First-principles data

Q: What does hybrid DFT (HSE06) give for tetragonal PtCu2Ga (P4/mmm)?
A: The volume is 13 Å³/atom.

Task: estimate the rev-vdW-DF2 result for tetragonal MgLaPd2Ga (I-4m2).
Answer: energy of formation -0.7 eV/atom

Q: What does BEEF-vdW give for cubic Rb2HgZnF6 (Fm-3m)?
A: The mean electron mass is 0.44 m_e.

Task: estimate the DFT (PBEsol) result for L12 ZrPt3 (Pm-3m) (-1.5% biaxial strain in the (001) plane).
Answer: density of states within about 0.2 eV of the Fermi level 0.136 states/eV per atom, energy relative to the unstrained cell 8.999 meV/atom and mean in-plane stress, positive in tension -6.244 GPa

Q: What does r2SCAN+D3(BJ) give for In3AlS6 (Cm) (at 6 GPa)?
A: The lowest optical phonon at the zone centre (negative if imaginary) is 21.93 cm⁻¹.

Task: estimate the hybrid DFT (HSE06) result for trigonal Al3AsSb2 (P3m1) (-1.6% biaxial strain in the (0001) plane).
Answer: computed smallest direct gap 1.192 eV

Task: estimate the DFT (PBEsol) result for trigonal SrZrSO6 (P312).
Answer: lowest optical phonon at the zone centre (negative if imaginary) 43.05 cm⁻¹, mean electronic relative permittivity 3.764, long-wavelength refractive index (mean over directions) 1.940 and birefringence (extraordinary less ordinary index) -0.265

Task: estimate the GFN1-xTB (tight binding) result for tetragonal MoTi3C4 (I4/mmm) (remark: without LO-TO splitting).
Answer: top optical phonon 555 cm-1